Crystal  Symmetry  System  Method  Remark  Result
CoNiCu2  P-6m2  Fe substituting for Ni, 1 in 9  SOGGA  doubtful  net spin moment of the cell 18.68 μB
ordered Cd$_{0.25}$Zn$_{0.75}$S$_{0.5}$Se$_{0.5}$  Cm  cadmium-site copper ($\mathrm{Cu_{Cd}}$), 1 of 4 replaced  PBEsol  -  substitution energy 1.29 eV
ordered W$_{0.5}$Mo$_{0.5}$S$_{0.5}$Se$_{1.5}$  P2/m  -  optB88-vdW  doubtful: it includes the strain energy of another functional's geometry  formation energy -0.69 eV per atom
SrAg$_6$As$_2$  P4/mmm  neutral missing arsenic atom ($\mathrm{V_{As}}$), relative to the pure elements, supercell of 36 atoms  SevenNet-0 (machine-learned potential)  -  formation energy 0.76 eV
ordered In$_{0.75}$Ga$_{0.25}$Se$_{0.5}$S$_{0.5}$  Pm  -  SevenNet-0+D3(BJ) (machine-learned potential)  -  lowest optical phonon at the zone centre (negative if imaginary) 33.00 cm⁻¹
In$_2$SbSe  P4/mmm  (110) slab, slab thickness = 8.9 Å  HSE06  doubtful: it includes the strain energy of another functional's geometry  surface energy 0.26 J/m²
Rh2PdZn3  P4/mmm  -  PBEsol  -  density of states within about 0.4 eV of the Fermi level 0.495 states/eV per atom
Sc2CrH6  Fm-3m  (111) surface, 7.5 Å film  r2SCAN+rVV10  -  ionization potential 3.19 eV